Al4NiCo2 in No. 166 was studied in LDA, where its electronic density of states near the Fermi level (within about 0.2 eV) equals 0.406 states/eV per atom. PtNi2Ga in I-4m2 was studied in r2SCAN, where its electronic density of states near the Fermi level (within about 0.2 eV) equals 1.255 states/eV per atom and its Fermi-surface average of vF equals 2.194 10⁵ m/s. Within r2SCAN, ordered PbZn0.5Hg0.5Te2 in No. 10 (external pressure of 6 GPa) is found to have an electronic density of states near the Fermi level (within about 0.2 eV) of 0.241 states/eV per atom. Within rev-vdW-DF2, silicon telluride in No. 162 is found to have an electronic density of states near the Fermi level (within about 0.2 eV) of 0.356 states/eV per atom, a Hill-averaged shear modulus GH of 14.07 GPa, an aggregate Young's modulus Y (VRH) of 36.85 GPa, a C11 of 79.76 GPa, a C12 of 31.92 GPa and a C13 of 15.42 GPa. Within r2SCAN, HfTiMn3Ge4 in Fmm2 (remark: doubtful) is found to have an electronic density of states near the Fermi level (within about 0.2 eV) of 0.326 states/eV per atom, a spin polarisation in the vicinity of the Fermi level of 19.46 % and a maximum local spin moment of 2.571 Bohr magnetons. Within BEEF-vdW, PdCuMg4Ge2 in No. 187 (+2% strain along the [1-100] axis, no transverse cell relaxation) is found to have an electronic density of states near the Fermi level (within about 0.2 eV) of 0.378 states/eV per atom, an energy relative to the unstrained structure of 2.259 meV per atom and a uniaxial stress (+ tensile, − compressive) of 1.894 GPa. BaSbAs2 in C2/m (at 1 GPa) was studied in WC, where its electronic density of states near the Fermi level (within about 0.2 eV) equals 0.113 states/eV per atom. PdFe5Mn2 in No. 44 was studied in optPBE-vdW (remark: not the ground state), where its electronic density of states near the Fermi level (within about 0.2 eV) equals 1.159 states/eV per atom, its spin polarisation in the vicinity of the Fermi level equals -6.54 % and its maximum local spin moment equals 2.180 Bohr magnetons. Ag3Cu3Ga2 in Pmmm (on the lattice of Pd3Cu3Ga2) was studied in BEEF-vdW, where its electronic density of states near the Fermi level (within about 0.2 eV) equals 0.285 states/eV per atom. Y4As3Bi in Cmmm (on the lattice of Y4Sb3Bi) was studied in r²SCAN+rVV10, where its electronic density of states near the Fermi level (within about 0.2 eV) equals 0.074 states/eV per atom. Within PBEsol, Al4CuCo2Ni in No. 166 is found to have an electronic density of states near the Fermi level (within about 0.2 eV) of 0.491 states/eV per atom. Within PBEsol, bismuth-IV (+4.5% strain along the [001] axis, no transverse cell relaxation) (remark: doubtful) is found to have an electronic density of states near the Fermi level (within about 0.2 eV) of 0.602 states/eV per atom and an energy relative to the unstrained structure of 15.28 meV per atom.